DFT results

| formula | space group | system | theory | result |
|---|---|---|---|---|
| MgRu2Te5 | I4/mcm | - | r2SCAN+rVV10 | density 7.32 g/cm³; energy above competing phases 343 meV/atom; cohesive energy 3.69 eV/atom; states at Fermi level 0.32 per eV per atom |
| Ca$_3$CTe | C2/m | - | r²SCAN | density 2.71 g/cm³; energy above competing phases 169 meV/atom; cohesive energy 3.92 eV/atom; states at Fermi level 0.36 per eV per atom |
| YThAu2AlSn | P-4m2 | - | r²SCAN | density 9.32 g/cm³; energy above competing phases 55 meV/atom; cohesive energy 4.75 eV/atom |
| BiNi$_2$AlO$_6$ | Pbcm | - | r2SCAN+U+rVV10 | density 7.37 g/cm³; energy above competing phases 89 meV/atom; states at Fermi level 0.39 per eV per atom |
| La$_2$NbO$_4$ | I-4m2 | - | r²SCAN | density 6.21 g/cm³; energy above competing phases 119 meV/atom; cohesive energy 6.85 eV/atom; states at Fermi level 0.13 per eV per atom |
| Gd2W2O9 | P21/c | - | r²SCAN | density 8.51 g/cm³; energy above competing phases 0 meV/atom; cohesive energy 6.79 eV/atom |
| CuTi$_2$MoO$_6$ | P-1 | - | r2SCAN+U | density 4.85 g/cm³; energy above competing phases 251 meV/atom; states at Fermi level 0.11 per eV per atom |
| RbCuCoO2 | R3m | - | r2SCAN+U | density 5.62 g/cm³; energy above competing phases 248 meV/atom; states at Fermi level 0.05 per eV per atom |
| V$_2$AlAs$_3$ | Amm2 | - | r2SCAN+rVV10 | density 5.29 g/cm³; cohesive energy 4.31 eV/atom; states at Fermi level 0.297 per eV per atom |
| Cu2RuTe3 | R-3m | - | r2SCAN+rVV10 | density 8.44 g/cm³; energy above competing phases 211 meV/atom; cohesive energy 3.77 eV/atom; states at Fermi level 0.62 per eV per atom |
| NiScAlS4 | Imma | - | r2SCAN+rVV10 | density 3.28 g/cm³; energy above competing phases 42 meV/atom; cohesive energy 4.94 eV/atom |
| Ba$_2$Ag$_4$O$_3$ | Cmcm | - | r²SCAN | density 6.95 g/cm³; energy above competing phases 177 meV/atom; cohesive energy 3.86 eV/atom; states at Fermi level 0.21 per eV per atom |
| Zn$_2$GeN$_2$ | Cm | - | r²SCAN | density 6.36 g/cm³; energy above competing phases 49 meV/atom; cohesive energy 3.50 eV/atom; states at Fermi level 0.06 per eV per atom |
| CuTiNbO$_5$ | P2$_1$ | - | r²SCAN | density 4.30 g/cm³; cohesive energy 6.23 eV/atom |
| TiTcO$_4$ | P2$_1$/c | - | r2SCAN+U | density 5.39 g/cm³; energy above competing phases 5 meV/atom |
| PtWSe$_3$ | R-3m | - | r2SCAN+rVV10 | density 9.44 g/cm³; energy above competing phases 143 meV/atom; cohesive energy 4.90 eV/atom; states at Fermi level 0.46 per eV per atom |
| Co3SnSi | R-3m | - | r²SCAN | density 7.67 g/cm³; energy above competing phases 160 meV/atom; cohesive energy 4.45 eV/atom; states at Fermi level 0.52 per eV per atom |
| Sr$_3$Lu$_2$Fe$_2$Nb$_2$As$_2$N$_6$S | I4/mmm | - | r²SCAN | density 6.47 g/cm³; energy above competing phases 39 meV/atom; cohesive energy 5.45 eV/atom; states at Fermi level 0.02 per eV per atom |
| GdInO2 | C2/m | - | r²SCAN | density 7.74 g/cm³; energy above competing phases 59 meV/atom; cohesive energy 5.68 eV/atom; states at Fermi level 0.09 per eV per atom |
| Cr$_2$VO$_6$ | P4$_2$/mnm | - | r2SCAN+U | density 4.81 g/cm³; energy above competing phases 39 meV/atom; states at Fermi level 0.16 per eV per atom |
| YRu$_2$O$_5$ | P-1 | non-spin-polarized | r2SCAN+rVV10 | density 6.80 g/cm³; cohesive energy 5.89 eV/atom; states at Fermi level 0.296 per eV per atom |
| MgAl2Se4 | R-3m | - | r²SCAN | density 3.79 g/cm³; energy above competing phases 29 meV/atom; cohesive energy 3.85 eV/atom |
| RaAt$_2$ | Fm-3m | - | r²SCAN | density 6.47 g/cm³; energy above competing phases 12 meV/atom |
| Cu$_3$TeS | Im-3 | - | r²SCAN | density 6.53 g/cm³; energy above competing phases 229 meV/atom; cohesive energy 3.33 eV/atom; states at Fermi level 0.87 per eV per atom |